Calculated properties

DFT-r2SCAN gives TaNb5Rh2 (space group P-4m2) an intensity reflection coefficient at 450 nm of 65 %, an intensity reflection coefficient at 550 nm of 67 %, an intensity reflection coefficient at 633 nm of 65 % and an intensity reflection coefficient at 650 nm of 66 %.

DFT-r2SCAN predicts that AlGaAg2Sc4 (space group R-3m) has an electric field gradient Vzz at Ag of 0.63 ×10²¹ V/m², a silver electric field gradient (EFG) asymmetry parameter of 0.00, an electric field gradient Vzz at Ga of 0.22 ×10²¹ V/m², a gallium electric field gradient (EFG) asymmetry parameter of 0.00, a modulus of the gallium nuclear quadrupole coupling e²Qq/h of 0.899 MHz and a position of the highest-frequency peak in the gallium NQR spectrum of 0.450 MHz.

DFT-r2SCAN predicts that TiNbAl2 (space group I-4m2) has a mean ε2 over 800–2500 nm (interband only, no Drude term) of 30.

DFT-r2SCAN predicts that Nd2Si2O7 (space group P21/c) has a bulk modulus B0 of 111 GPa.